Task: estimate the ωB97M-V/SMD//B3LYP-D4 result for the intermediate in the aqueous oxidation of the Si-Si bond of SiH2(OH)-SiH2PH2 (a cluster model of phosphorus-doped silicon) by HO2⁻ (3 further explicit waters, etchant at 1 mol/L, multistep oxidation; at this point: adduct).
Answer: WBI(Si–Si_leaving) 0.88, intrinsic atomic orbital partial charge on the central silicon atom 0.88 e and IAO charge q(Si) of the leaving atom 0.28 e

Q: What does LDA give for wurtzite Al0.67Sc0.33N with Ti on 6.25% of the cation sites and compensating vacancies on 2.08% of the cation sites (stress-free, one quasi-random Al28Sc16Ti3N48 cell, single domain) (remark: not checked against measurements)?
A: The elastic stiffness constant C11 is 299 GPa, the elastic stiffness constant C12 is 172 GPa, the elastic stiffness constant C13 is 143 GPa, the elastic stiffness constant C33 is 144 GPa and the elastic stiffness constant C44 is 118 GPa.